Computed values

r2SCAN meta-GGA predicts that an O atom (of a hydroxyl; neighbours Zn at 1.96 Å (which has 4 O), Zn at 2.00 Å (5 O), In at 2.20 Å (6 O); H at 0.993 Å; 0.99 Å from the defect) at two interstitial H from a split H2 (charge 0; as one H on metal and a hydroxyl; the metals nearest to either H are Zn at 1.6 Å, Zn at 2.4 Å, Zn at 2.4 Å, Zn at 2.5 Å and In at 2.6 Å) in non-crystalline In-Zn oxide of metal composition In:Zn = 1:2 (remark: such values missed their lab check; a learned potential made the glass) has a quadrupole coupling C_Q of ¹⁷O of -4.44 MHz and a field-gradient asymmetry η of 0.62. DFT (PBEsol) predicts that interstitial hydrogen at the coincidence interface of NiAl(110) and wurtzite AlN(000-1) with N termination (one solute atom per 0.93 nm², matched at 8:11 surface cells, rotated by 12.4°, AlN strained by 3.7% and -2.7%) (remark: the same calculation in r2SCAN missed its lab check; an idealized interface, with no sites tried inside the AlN; the conductor would break within itself first; includes a transfer of charge that parted faces wouldn't have) has a Rice-Wang change in the work of separation per solute atom (negative if embrittling) (solute on the AlN fracture surface) of -2.41 eV. r2SCAN+rVV10//rev-vdW-DF2 gives the reaction CH3CH2OH* → CH3CH2O* + H* on Ru(0001) precovered with 2.9 tmm per nm² (1.02 nm² cell, tmm: trimethylenemethane) (remark: the same calculation in rev-vdW-DF2 missed its lab check on clean surfaces' barriers; it binds differently on the clean surface) an energy of the transition state less that on the clean surface, both relative to the gas of 0.52 eV. r2SCAN+rVV10 predicts that GaN(0001) with F:Ga(top) = 3:4 after 5.7 HF per nm² have adsorbed (1.05 nm² cell) (remark: a rebuilt layer, which a real surface needn't reach; from a provisional projection; the polar slab has an unscreened field) has a mean ICOHP of the intact back bonds to F, N before the modification (surface Ga bonded to 1 F of the added atoms) of -5.33 eV and a mean ICOHP of the intact back bonds to F, N after the modification (surface Ga bonded to 1 F of the added atoms) of -5.16 eV. DFT (PBEsol) gives rutile-phase TiO2 containing 1 Gd in place of Ti and 1 F in place of O per 16 formula units (lowest arrangement found, stress-free, space group Cm, the ideal rutile cell's axes a ≤ b) (remark: not checked against measurements; the rutile cell can't hold a distortion that may lower it; undoped rutile TiO2 comes out much too soft; includes local shifts around the defects) a mean polar displacement of Ti along a of 0.036 Å, a mean polar displacement of Ti along b of 0.024 Å and a mean polar displacement of Ti along c of 0.000 Å. DFT (PBEsol) gives P substituting for W at the tetragonal WSi2(110)/Ta-terminated WC-type TaN(0001) coincidence interface (one solute atom per 0.71 nm², matched at 4:9 surface cells, rotated by 0.2°, TaN strained by 3.1% and 2.3%) (remark: not checked against measurements; an idealized interface, with no sites tried inside the TaN) a segregation energy from a substitutional site in bulk WSi2 (negative if bound) (most stable site) of -3.38 eV. HSE06 hybrid DFT gives Y,W-codoped polar orthorhombic Hf0.5Zr0.5O2 (Pca2₁) with 6.25% Y and 3.12% W on the cation sites (stress-free, one quasi-random Zr15Hf14Y2WO64 cell, single domain, axis 1 the long one and 3 along the polarization as counted from fluorite) (remark: not checked against measurements) an elastic constant C44 of 90 GPa, an elastic constant C55 of 80 GPa and an elastic constant C66 of 120 GPa. rev-vdW-DF2//r2SCAN+rVV10 predicts that the reaction HF(g) → HF(surface, split or whole) on initially bare anatase TiO2(001), after adsorbing 5.5 HF per nm² (1.28 nm² cell) (remark: not checked against measurements; a rebuilt layer, which a real surface needn't reach; the starting surface has a lower form) has a mean reaction energy (from zero up to this coverage) of -1.61 eV and a mean reaction energy (from 3.1 per nm² up to this coverage) of -1.07 eV. r2SCAN+rVV10 predicts that a freestanding Hf0.5Zr0.5O2 membrane with (101) faces and 6 cation layers, derived from the tetragonal P42/nmc polymorph (indexed on a 3.6 × 3.6 × 5.2 Å cell, Hf and Zr in alternate planes, with 2 H2O taken up on each face, doped with 1 Ti for Hf per 45 Å² cell, dopants in the second cation layer at the face with the higher vacuum level before doping) (remark: not checked against measurements; sensitive to the arrangement of H) has a change on doping in the vacuum-level step (face with the higher vacuum level before doping minus face with the lower vacuum level before doping) of -0.03 eV. r2SCAN+rVV10 on rev-vdW-DF2 geometries gives an ordered monolayer of the carboxylic acid C3H6O2 (R-COOH → RCOO* + ½ H2, R = ethyl) on (111) face of bare gold (4.58 molecules per nm², 1 per cell) (remark: not checked against measurements; without the herringbone reconstruction) a reaction energy per molecule (from the uncoated surface and the gas, negative if favourable) of 0.00 eV and a work function of the uncoated surface of 5.25 eV. PBEsol at r2SCAN's lattice gives the Be_Ga–V_Sb complex in gallium antimonide (GaSb) (charge +2, C3v symmetry) a mean distance from Be to 3 Sb neighbours (for the defect's Be, 64-site cell, one k-point) of 2.411 Å. PBEsol on HSE06 geometries gives the Ca_Ga–Fe_Ga complex in beta-gallium oxide (charge -1, spin 5/2, on the Ga site with 6 O at a mean 2.00 Å and the Ga site with 6 O at a mean 2.00 Å, about C1 symmetry, nucleus: Ca with 6 O at 2.16 to 2.31 Å, part of the defect, 3.08 Å from the atom with the most spin) a quadrupole coupling eQVzz/h of ⁴³Ca of -2.70 MHz and a net spin on the atom (in its Voronoi cell) of 0.004 electrons. r2SCAN+rVV10//rev-vdW-DF2 predicts that HCO adsorbed on Rh(211) precovered with 2.8 CH2CHCH2 per nm² (1.07 nm² cell) (remark: the same calculation in rev-vdW-DF2 missed its lab check on clean surfaces; an adsorbed state may be short-lived; the slab's lower magnetic state isn't used) has a formation energy (against CH4(g), H2O(g) and H2(g)) of 1.28 eV and a change in adsorption energy from the clean surface (positive if weaker) of 0.32 eV. rev-vdW-DF2 predicts that Si3H8 on Si-terminated CoSi2(111) with a preadsorbed PF3 density of 1.8 × 10¹⁴ cm⁻² (1.12 nm² cell) has a net Bader charge on the adsorbate of -0.03 e, a work function change on adsorption of -0.07 eV and a highest harmonic wavenumber of the adsorbate of 2162 cm-1. harmonic transition-state theory on r2SCAN+rVV10//rev-vdW-DF2 gives the dissociation of adsorbed CH3CH(CH3)OH into adsorbed CH3C(CH3)OH and H on Mo(110) with 2.3 preadsorbed Cp ligands per nm² (1.75 nm² cell) (remark: the same calculation in rev-vdW-DF2 missed its lab check on clean surfaces' barriers; any barrier to entering the layer is left out; may be too fast, as any rise to the separated fragments isn't counted) a log10 of the reaction probability per collision from the gas (300 °C, if the layer doesn't block it) of -4.4. PBEsol on HSE06 geometries predicts that the W_Ga defect in monoclinic IGZO (InGaZnO4) [P2/m] (Ga and Zn ordered in rows, charge +1, spin 1, about Cs symmetry, nucleus: O with 1 Ga at 1.92 Å, 1 W at 1.93 Å and 1 Zn at 2.04 Å, 1.93 Å from the atom with the most spin, mean of 2 alike) has an isotropic ¹⁷O hyperfine coupling a of -6.53 MHz, an axial ¹⁷O hyperfine coupling b (A∥ = a + 2b) of -4.14 MHz, a quadrupole coupling eQVzz/h of ¹⁷O of 4.58 MHz and a net spin on the atom (in its Voronoi cell) of 0.072 electrons. rev-vdW-DF2 predicts that N,N′-dimethylacetamidine adsorbed on Al/Ru-terminated RuAl(110) (HMe-amd: N,N'-dimethylacetamidine) has a shortest bond from adsorbate N to surface Al of 2.01 Å, a shortest bond from adsorbate N to surface Ru of 2.18 Å, a shortest bond from adsorbate C to surface Ru of 2.13 Å, a longest C-N bond length within the adsorbate of 1.49 Å and a C-C bond length within the adsorbate of 1.52 Å. harmonic transition-state theory on r2SCAN+rVV10//rev-vdW-DF2 predicts that the reaction Ni(EtCp)2* → Ni(EtCp)* + (EtCp)* on Al/Ni-terminated NiAl(110) precovered with 21.9 Ni per nm² (1.64 nm² cell) (remark: the same calculation in rev-vdW-DF2 missed its lab check on clean surfaces' barriers; may include the slab's own magnetism; the program warned about an electronic state; the path may rise further; only an estimate, as no saddle converged; may be too fast, as any rise to the separated fragments isn't counted) has a log10 of the forward rate constant in s⁻¹ (200 °C) of 4.1, a log10 of the forward rate constant in s⁻¹ (300 °C) of 5.6, a log10 of the forward rate constant in s⁻¹ (400 °C) of 6.6 and a log10 of the reaction probability per collision from the gas (300 °C) of 0.0. HSE06-D3(BJ)//r2SCAN+rVV10 predicts that the etch step (*N)2(*NH)Si(OH) + H2O(g) + NH3(g) → (*N)2Si(OH)2···*NH2 + NH3(g) (H2O adding across the Si-N back bond (to *NH), with NH3 as the proton's relay) on (0001) face of beta-Si3N4 carrying 6.0 NH2 and 6.0 NH groups per square nanometer (1.50 nm² cell) has a calculated gap of the thin slab with its surface states (before the step) of 4.39 eV, a highest occupied level of the slab (before the step, relative to vacuum) of -5.08 eV, a lowest unoccupied level of the slab (before the step, relative to vacuum) of -0.69 eV, a calculated gap of the thin slab with its surface states (after the step, with any gaseous product gone) of 4.30 eV, a highest occupied level of the slab (after the step, with any gaseous product gone, relative to vacuum) of -4.99 eV and a lowest unoccupied level of the slab (after the step, with any gaseous product gone, relative to vacuum) of -0.69 eV. RPBE on rescaled PBEsol geometries predicts that the Co impurity on the (111) surface of cubic platinum (Pt) [Fm-3m] (unreconstructed, with the B step (close-packed, with a triangular microfacet), on the vicinal (332) surface with terraces 12.8 Å wide, one Co per 8.3 Å of step, with Co in place of a top-layer Pt atom at the step's foot) has a magnetic moment of Co of 2.2 μB. ωB97M-V/C-PCM//B3LYP-D4 predicts that the aqueous SiF3-CH2Si(OH)3 + OH⁻ reaction (Si-C bond broken, SiC or SiCO cluster model) (3 further explicit waters, etchant at 1 mol/L, an alternative to the lowest path found, associative path) (remark: this method missed its lab check) has a Gibbs energy barrier at 25 °C (largest rise from the reactants or any minimum reached first) of 146.8 kJ/mol. optB88-vdW//rev-vdW-DF2 predicts that H atom transfer from adsorbed CH3CH2CHC to the Al-terminated Ni2Al3(10-11) surface, leaving CH3CHCHC* (remark: not checked against measurements) has a reaction energy (each species adsorbed separately) of 0.02 eV. HSE06 hybrid DFT predicts that t-ZrO2:Pr (P42/nmc) with 12.5% Pr on the cation sublattice and 3.12% charge-compensating V_O on the O sublattice (stress-free, one quasi-random Zr28Pr4O62 cell) (remark: the same calculation in r2SCAN+rVV10 missed its lab check) has a mean static permittivity (at fixed strain) of 44.8, a lowest principal static permittivity (at fixed strain) of 25.6, a middle principal static permittivity (at fixed strain) of 38.6 and a highest principal static permittivity (at fixed strain) of 70.2. r2SCAN meta-GGA predicts that the Ga_Zr defect in monoclinic zirconia [P2_1/c] (net spin 2 μB at charge +1 and 1 μB at charge 0, in a metastable form at charge 0) (remark: the same atoms are lower as another defect; from an extrapolated curve; such values missed their lab check) has a relaxation energy (charge +1, from the geometry of charge 0) of 0.81 eV and a Huang Rhys factor (charge +1, from the geometry of charge 0) of 26.